{"formula": "perovskite phase of SrTiO₃", "case": "(110) film clamped to the lattice of SrRuO3, space group Cc, pseudocubic axes a ≤ b, single domain at 0 K and fixed strain", "xc": "DFT-LDA", "remark": "the same calculation in r2SCAN+rVV10 missed its lab check; a very soft mode makes the permittivity uncertain normal to the film; functionals disagree over twofold along one direction; functionals disagree on how polar it is; the cell is polar, so this may be a frozen ferroelectric's response; omits the quantum motion that keeps real SrTiO3 non-polar", "mean static permittivity": 980, "static permittivity normal to the film": 1450, "static permittivity along a": 1150, "static permittivity along b": 1150, "static permittivity along c": 650}
{"formula": "polar orthorhombic (Pca21) ZrO2 with Y on 12.5% of the cation sites and compensating vacancies on 3.12% of the O sites, with the dopants clustered on neighbouring sites", "case": "stress-free, Zr28Y4O62 cell", "xc": "DFT-LDA", "remark": "the polar phase is strongly distorted", "mean static permittivity (at fixed strain)": 28.0, "mean optical permittivity": 5.30, "static permittivity along the long axis a (at fixed strain)": 22.6, "static permittivity along b (at fixed strain)": 27.4, "static permittivity along the polar axis c (at fixed strain)": 34.0}